Simulation summary

## triclinic C16H48Si8 (space group P-1)
r²SCAN+rVV10 results
electron density-of-states effective mass: 9.9 m_0
effective DOS Nc (T = 300 K): 7.8e+20 per cm³
CB1–CB2 separation: 0.22 eV
hole effective mass: 13 m_0
density-of-states mass md* for holes: 8.0 m_0
effective valence band density of states (300 K): 5.6e+20 per cm³

## monoclinic Rb2Ti6O13 (space group C2/m)
r²SCAN results
mh* along b: 2.5 m_0
effective mass of holes at 8° to the bc-plane normal: 23 m_0

## tetragonal Zr6In2ON (space group I4/mmm)
r²SCAN results
absorptive part of the interband relative permittivity at 0.5 eV: 72
absorptive part of the interband relative permittivity at 0.75 eV: 42
absorptive part of the interband relative permittivity at 1 eV: 34
absorptive part of the interband relative permittivity at 1.25 eV: 22
absorptive part of the interband relative permittivity at 1.5 eV: 17
absorptive part of the interband relative permittivity at 2 eV: 20

## BaYF5 (space group P-1)
r²SCAN results
mean Bader charge on barium atoms: 1.73 e
mean Bader charge on yttrium atoms: 2.41 e
mean Bader charge on fluorine atoms: -0.83 e